First-principles data

| Crystal | Space group | System | Method | Remark | Result |
|---|---|---|---|---|---|
| ZnCuTiMg | F4̄3m, no. 216 | - | HSE06 | doubtful: it includes the strain energy of another functional's geometry | ΔEf -0.07 eV atom⁻¹ |
| Ga₂Al₃CuO₈ | Imm2, no. 44 | - | LDA | doubtful: it includes the strain energy of another functional's geometry | mixing energy relative to CuGa₅O₈ and CuAl₅O₈ in the F4̄3m structure 25.98 meV/atom |
| ZnRuY₂ | P4/mmm, no. 123 | - | r2SCAN | - | atomic volume 21.2 Å³/atom |
| Ag₂RuW | Cmcm, no. 63 | - | OFR2 | - | ΔEf 0.50 eV atom⁻¹ |
| FeNaO₃ | R3̄, no. 148 | - | r2SCAN | - | softest optical mode frequency at q = 0 (negative if unstable) 192.1 cm^-1 |
| ScRbTe₂ | P6₃/mmc, no. 194 | - | r2SCAN+D3(BJ) | - | static εr 13.4 |
| VMgO₃ | Cmcm, no. 63 | -0.8% biaxial strain in the (100) plane | HISS | - | computed electronic band gap 5.47 eV |
| BaPbF4 | P4/mmm | - | HSE06+BSE | - | lowest direct exciton binding energy 0.903 eV; first bright exciton energy EX 5.275 eV; refractive index at 589 nm including excitonic effects 1.836 |